compound; space group; system; method; theoretical energy gap [eV]
Al2PAs; R3m; -; RS-DDH; 2.04
LiGeF3; R3m; -; r2SCAN; 5.10
Sn2HfGeN4; Cm; -; rev-vdW-DF2; 1.26
Cs2ZrBr5I; I4mm; -0.8% biaxial strain in the (100) plane; rev-vdW-DF2; 2.10